Q: What does LAK with a full core hole on r2SCAN geometries give for an O atom (neighbours Ga at 1.90 Å (which has 4 O), Zn at 2.04 Å (4 O), Zn at 2.19 Å (4 O), In at 2.21 Å (5 O); 2.19 Å from the defect) at an O vacancy (charge 0; the missing O was bonded to 3 In and 1 Zn; nearest metals In at 2.2 Å, In at 2.3 Å, Zn at 2.4 Å, Zn at 3.2 Å and Zn at 3.2 Å) in a-In–Ga–Zn–O with cation ratio In:Ga:Zn = 2:1:3 (broadening = 1 eV, energy calibrated to expt. ZnO peak) (remark: not checked against measurements; a learned potential made the glass; it may ionize in a larger cell; includes a lasting rearrangement of the glass)?
A: The oxygen K-edge photoabsorption cross section at peak 1 of 2 is 1.17 Mb and the O K-edge XANES peak height (absolute cross section, 2nd of 2 peaks) is 0.40 Mb.

Q: What does G0W0@ωB97X-D3(BJ)//ωB97X-D3(BJ) give for gaseous GaCl3(OMe2) (name: trichloro(dimethyl ether)gallium) (remark: not checked against measurements)?
A: The ionisation energy of occupied level 8, counted from the highest, degenerate levels grouped is 15.1 eV, the ionisation energy of occupied level 9, counted from the highest, degenerate levels grouped is 15.5 eV, the ionisation energy of occupied level 10, counted from the highest, degenerate levels grouped is 15.7 eV, the ionisation energy of occupied level 11, counted from the highest, degenerate levels grouped is 17.9 eV, the ionisation energy of occupied level 12, counted from the highest, degenerate levels grouped is 18.0 eV and the ionisation energy of occupied level 13, counted from the highest, degenerate levels grouped is 18.5 eV.

Task: estimate the PW6B95-D3(BJ)//ωB97X-D3(BJ) result for the initial complex formed between SnCl2 and H2O2 in the gas phase before protolytic cleavage to Sn(OOH)Cl and HCl (in the singlet electronic state) (remark: not checked against measurements).
Answer: ΔH(298 K) relative to separated reactants -62.9 kJ/mol

Q: What does r2SCAN+rVV10 give for a free-standing (111) slab of polar orthorhombic (Pca21) HfO2 with 10 cation layers (c-axis polarization, per 45 Å² cell: 1 extra F⁻ on the positive side, 1 F in place of O on the negative side) (remark: not checked against measurements)?
A: The interlayer relaxation between cation layers 7 and 8 relative to the bulk (numbered from the positive polar surface) is 0.0 %, the interlayer relaxation between cation layers 8 and 9 relative to the bulk (numbered from the positive polar surface) is 0.2 % and the interlayer relaxation between cation layers 9 and 10 relative to the bulk (numbered from the positive polar surface) is -0.4 %.

Q: What does r2SCAN give for an O vacancy with added N near the interface of amorphous ZrO2 on amorphous Al2O3 (0.1 Å into the amorphous Al2O3 from interface 1) (remark: one site in one model; the defect moves or rebonds away from this site; a lower structure may be missing; includes a wider rearrangement of the stack; not checked against measurements)?
A: The E_bind of N (isolated-atom reference, positive = stable against loss of the atom), EF at mid-gap of amorphous ZrO2 is 2.82 eV.

Q: What does PBE0-D3(BJ)/SMD//B3LYP-D4 give for the aqueous cleavage of the Si-N bond of SiF3-N(SiH3)2 (a cluster model of silicon nitride) by H3PO4 (1 further explicit water, etchant at 1 mol/L, associative path) (remark: this method missed its lab check; ωB97M-V's Si-N barriers are far below those from measured etch rates)?
A: The largest free energy barrier at 25 °C measured from the reactants or any preceding minimum is 38.7 kJ/mol and the log10(k_Eyring/s⁻¹) per bond at 25 °C with 1 mol/L etchant is 6.0.

Q: What does ωB97M-V/C-PCM//B3LYP-D4 give for the reaction of H3O⁺(aq) with the InAs model cluster In(OH)2(H2O)-AsH2 that hydrolyzes the In–As bond (1 M etchant, +4 explicit H2O, hydrolytic cleavage) (remark: this method missed its lab check; includes the metal's uptake of water; the metal may hold too few waters)?
A: The Gibbs energy change ΔG for forming the prereaction complex from the separated reactants at 25 °C is -65.1 kJ/mol, the free energy of the first TS referenced to the isolated reactants, 3 H transferred, T = 25 °C is 48.0 kJ/mol, the free-energy change at 25 °C from the separated reactants to the intermediate with the bond unbroken and no new group besides water on the metal is -9.5 kJ/mol, the ΔG_TS2 relative to the free reactants (In-As breaking, T = 25 °C) is 5.5 kJ/mol and the relative Gibbs energy of the post-reaction complex (25 °C, separated reactants as zero) is -14.8 kJ/mol.

Q: What does HISS give for N_Si + H near the HfO2/Si(001) interface (in the silicon, 1.8 Å away from interface 1 with HfO2, top (001) face) (remark: one site in one model; a metastable level in HSE06; the passivant doesn't stay bonded at the defect; includes a wider rearrangement of the stack; the same calculation in HSE06 missed its lab check)?
A: The Et − Ev (+2/+1), Si is 0.10 eV.

Task: estimate the r2SCAN result for GaN (F-43m) (in tension along [111], other stresses relaxed).
Answer: strain energy at 13.6% tensile strain 202.4 meV per atom, strain energy at 15% tensile strain 235.7 meV per atom and strain energy at 17.5% tensile strain 289.9 meV per atom

Task: estimate the RPBE result for magnesium cluster containing 5 atoms, supported on rhodium(111) (no chemical reaction with the support) (remark: the same calculation in r2SCAN+rVV10 missed its lab check; the program warned about an electronic state).
Answer: heaped or upright minus flat-lying energy difference 1.04 eV

Task: estimate the r2SCAN ΔSCF on r2SCAN+rVV10 geometries result for a C atom (bonded to H, O and 2 C; one of 4 alike) of intact adsorbed Ti(OiPr)4 on bare (010) surface of NiSi (space group Pnma, b < a and b < c) (0.44 nm⁻² coverage) (remark: its lab check passed, but had no case like this; the thin slab distorts; the surface is metastable, as it has a lower form; partly dissociated, with a bond stretched by over 18%).
Answer: C 1s core-level binding energy (CLBE, Fermi-level reference, aligned to one measured peak) 286.70 eV

Q: What does HSE06 ΔSCF on r2SCAN geometries give for the complex formed by interstitial O and Nb incorporated on the Zr sublattice in baddeleyite (zirconium dioxide) (charge -1, atom: Zr with 8 O at 2.07 to 2.39 Å, 2.2 Å from the defect) (remark: such values missed their lab check, which had only other elements)?
A: The Zr 3d core-level shift relative to the perfect crystal is 0.03 eV.